Simulation summary

clean W(100), one impact of a neutral 15 eV He atom, incident along the normal, on a line that passes 0.35 Å from W 1.5 Å below the top and 1.87 Å from W 3.1 Å below the top, slab at 0 K, at the moment of the greatest force on the projectile by r2SCAN+rVV10 on r2SCAN geometries (remark: not checked against measurements; one trajectory, not a mean) → relative potential energy (reference: substrate at rest, projectile far from the surface) 13.14 eV
F-modified Si(100) (13.5 F nm⁻² added to the bare p(2×2) buckled-dimer reconstruction), one impact of a neutral 25 eV Ar atom, incident along the normal, aimed at a point 0.1 Å from the middle of the widest gap between the top atoms, on a line that passes 1.44 Å from F 0.5 Å below the top and 0.89 Å from Si 3.5 Å below the top, slab at 0 K, at the moment of the greatest force on the projectile by r2SCAN+rVV10 on r2SCAN geometries (remark: not checked against measurements; one trajectory, not a mean) → relative potential energy (reference: substrate at rest, projectile far from the surface) 14.30 eV
clean Ru(0001), one impact of a neutral 5 eV F atom, at normal incidence, aiming point 0.1 Å from the highest Ru atom, line of incidence 0.10 Å from surface Ru and 1.48 Å from Ru at a depth of 2.0 Å, substrate at 0 K, when the force on the projectile peaks by PBEsol on r2SCAN geometries (remark: not checked against measurements; one trajectory, not a mean) → relative potential energy (reference: substrate at rest, projectile far from the surface) 3.14 eV
clean Pt(111), one impact of a neutral 6.8 eV Xe atom, projectile launched 30° from the normal, aimed to miss one top-layer platinum atom by 1.38 Å and another by 1.12 Å, 0 K substrate, taken when the projectile feels the strongest force by r2SCAN+rVV10 on r2SCAN geometries (remark: not checked against measurements; one trajectory, not a mean) → relative potential energy (reference: substrate at rest, projectile far from the surface) 2.91 eV
rearranged form of amorphous SiO2 with F, one impact of a neutral 15 eV Ar atom, incident along the normal, on a line that passes 0.56 Å from F 1.4 Å below the top and 0.92 Å from Si 2.3 Å below the top, slab at 0 K, at the moment of the greatest force on the projectile by RPBE on r2SCAN geometries (remark: not checked against measurements; one trajectory, not a mean; a learned potential made the glass) → relative potential energy (reference: substrate at rest, projectile far from the surface) 5.74 eV
clean m-HfO$_{2}$(-111), one impact of a neutral 25 eV He atom, incident along the normal, aimed at a point 0.1 Å from the highest Hf atom, on a line that passes 1.69 Å from O at the top and 0.10 Å from Hf 0.9 Å below the top, slab at 0 K, at the moment of the greatest force on the projectile by r2SCAN+rVV10 on r2SCAN geometries (remark: not checked against measurements; one trajectory, not a mean) → relative potential energy (reference: substrate at rest, projectile far from the surface) 24.43 eV
monolayer MoS$_{2}$, one impact of a neutral 25 eV H atom, incident along the normal, aimed at a point 0.1 Å from the highest Mo atom, on a line that passes 1.77 Å from S at the top and 1.80 Å from S at the top, slab at 0 K, at the moment of the greatest force on the projectile by PBEsol on r2SCAN geometries (remark: not checked against measurements; one trajectory, not a mean) → relative potential energy (reference: substrate at rest, projectile far from the surface) 24.42 eV
(0001) plane of graphite, one impact of a neutral 5 eV Ar atom, projectile launched 45° from the normal, aimed to miss one top-layer carbon atom by 1.90 Å and another by 1.47 Å, 0 K substrate, taken when the projectile feels the strongest force by PBEsol on r2SCAN geometries (remark: not checked against measurements; one trajectory, not a mean) → relative potential energy (reference: substrate at rest, projectile far from the surface) 1.61 eV
GaN(0001), with three Cl for every four top Ga atoms, one impact of a neutral 25 eV Ne atom, incident along the normal, on a line that passes 1.42 Å from Cl 1.8 Å above the top and 0.16 Å from Ga 0.1 Å below the top, slab at 0 K, at the moment of the greatest force on the projectile by r2SCAN+rVV10 on r2SCAN geometries (remark: not checked against measurements; one trajectory, not a mean) → relative potential energy (reference: substrate at rest, projectile far from the surface) 10.10 eV
a-Si$_{3}$N$_{4}$ with F and NH (rearranged structure), one impact of a neutral 25 eV Ar atom, incident along the normal, aimed at a point 0.1 Å from the middle of the widest gap between the top atoms, on a line that passes 0.24 Å from H 1.7 Å below the top and 0.37 Å from N 2.5 Å below the top, slab at 0 K, at the moment of the greatest force on the projectile by r2SCAN+rVV10 on r2SCAN geometries (remark: not checked against measurements; one trajectory, not a mean; a learned potential made the glass) → relative potential energy (reference: substrate at rest, projectile far from the surface) 8.04 eV
bare Si0.5Ge0.5(100), with buckled dimers (p(2×2)), one impact of a neutral 25 eV Ar atom, incident along the normal, on a line that passes 0.68 Å from Ge 4.4 Å below the top and 1.25 Å from Si 5.8 Å below the top, slab at 0 K, at the moment of the greatest force on the projectile by HSE06 on r2SCAN geometries (remark: not checked against measurements; one trajectory, not a mean) → relative potential energy (reference: substrate at rest, projectile far from the surface) 17.70 eV